Cr3Fe4 (No. 139) by r2SCAN meta-GGA -> average partial charge on chromium by Bader partitioning 0.29 e, average partial charge on iron by Bader partitioning -0.21 e
CrSeS (P-6m2) by r2SCAN+rVV10 -> average partial charge on chromium by Bader partitioning 1.21 e, average partial charge on selenium by Bader partitioning -0.54 e, average partial charge on sulfur by Bader partitioning -0.67 e
Pd2Te (Pnma) by r2SCAN meta-GGA -> average partial charge on palladium by Bader partitioning -0.13 e, average partial charge on tellurium by Bader partitioning 0.26 e
C16H8Cl2N2O2S2 (No. 2) by r2SCAN+rVV10 -> average partial charge on carbon by Bader partitioning 0.22 e, average partial charge on hydrogen by Bader partitioning 0.20 e, average partial charge on oxygen by Bader partitioning -1.22 e, average partial charge on nitrogen by Bader partitioning -1.37 e, average partial charge on sulfur by Bader partitioning 0.32 e, average partial charge on chlorine by Bader partitioning -0.26 e
GaNH2 (No. 156) by r2SCAN+rVV10 -> average partial charge on gallium by Bader partitioning 1.53 e, average partial charge on nitrogen by Bader partitioning -1.49 e, average partial charge on hydrogen by Bader partitioning -0.02 e
Mn3Fe2 (R-3m) by r2SCAN meta-GGA -> average partial charge on manganese by Bader partitioning 0.09 e, average partial charge on iron by Bader partitioning -0.13 e
BaMg2P2 (P-3m1) by r2SCAN+rVV10 -> average partial charge on barium by Bader partitioning 1.34 e, average partial charge on magnesium by Bader partitioning 1.60 e, average partial charge on phosphorus by Bader partitioning -2.27 e
K5CuAs2 (P63/mmc) by r2SCAN+rVV10 -> average partial charge on potassium by Bader partitioning 0.72 e, average partial charge on copper by Bader partitioning -0.31 e, average partial charge on arsenic by Bader partitioning -1.64 e
La5P4Te (No. 71) by r2SCAN+rVV10 -> average partial charge on lanthanum by Bader partitioning 1.67 e, average partial charge on phosphorus by Bader partitioning -1.77 e, average partial charge on tellurium by Bader partitioning -1.29 e
MgAl2S4 (I-4) by r2SCAN meta-GGA -> average partial charge on magnesium by Bader partitioning 1.68 e, average partial charge on aluminum by Bader partitioning 2.35 e, average partial charge on sulfur by Bader partitioning -1.59 e
Mo2FeNi3 (P63/mmc) by r2SCAN meta-GGA -> average partial charge on molybdenum by Bader partitioning 0.50 e, average partial charge on iron by Bader partitioning 0.20 e, average partial charge on nickel by Bader partitioning -0.40 e
KCaCdBr5 (No. 15) by r2SCAN+rVV10 -> average partial charge on potassium by Bader partitioning 0.87 e, average partial charge on calcium by Bader partitioning 1.57 e, average partial charge on cadmium by Bader partitioning 1.04 e, average partial charge on bromine by Bader partitioning -0.69 e